Calculated properties

We ran r2SCAN meta-GGA on an ordered alloy with Be on 1 of 16 Cu sites in Cu (space group Fm-3m) (neutral Cu15Be cell of symmetry Im-3m, in tension along [110], other stresses relaxed) and found that its transverse strain (perpendicular to the load and to [001], at 1% tensile strain) is 0.2 %, its transverse strain (perpendicular to the load and to [001], at 2.5% tensile strain) is 0.5 %, its transverse strain (perpendicular to the load and to [001], at 5% tensile strain) is 1.2 %, its transverse strain (perpendicular to the load and to [001], at 6.2% tensile strain) is 1.7 %, its transverse strain (perpendicular to the load and to [001], at 7.5% tensile strain) is 2.2 % and its transverse strain (perpendicular to the load and to [001], at 10% tensile strain) is 4.3 %. We ran r2SCAN meta-GGA on an ordered alloy formed by replacing 1 out of every 16 W atoms with Sn in W (space group Im-3m) (neutral W₁₅Sn supercell, space group Pm-3m, uniaxial tension along [100], transverse stresses relaxed) and found that its transverse strain (perpendicular to the load and to [010], at 15% tensile strain) is -4.8 %, its transverse strain (perpendicular to the load and to [010], at 17.5% tensile strain) is -5.7 % and its transverse strain (perpendicular to the load and to [010], at 20% tensile strain) is -6.8 %. When an ordered alloy formed by replacing 1 out of every 16 Mo atoms with Ag in Mo (space group Im-3m) (neutral Mo₁₅Ag supercell, space group Pm-3m, uniaxial tension along [100], transverse stresses relaxed) is calculated with r2SCAN meta-GGA, the transverse strain (along [010], at 1% tensile strain) is -0.3 %, the transverse strain (along [010], at 2.5% tensile strain) is -0.7 %, the transverse strain (along [010], at 5% tensile strain) is -1.4 %, the transverse strain (along [010], at 7.5% tensile strain) is -2.1 %, the transverse strain (along [010], at 10% tensile strain) is -2.9 % and the transverse strain (along [010], at 11.2% tensile strain) is -3.3 %. We ran r2SCAN meta-GGA on an ordered alloy formed by replacing 1 out of every 16 Ru atoms with As in Ru (space group P6₃/mmc) (P-6m2 Ru₁₅As cell, zero net charge, [0001] tensile loading, transverse and shear stresses relaxed) (remark: run without spin, though a magnetic state lies lower at the highest stress) and found that its transverse strain (along [2-1-10], at 1% tensile strain) is -0.3 %, its transverse strain (along [2-1-10], at 2.5% tensile strain) is -0.6 %, its transverse strain (along [2-1-10], at 5% tensile strain) is -1.1 %, its transverse strain (along [2-1-10], at 7.5% tensile strain) is -1.6 %, its transverse strain (along [2-1-10], at 8.8% tensile strain) is -1.8 % and its transverse strain (along [2-1-10], at 10% tensile strain) is -2.0 %.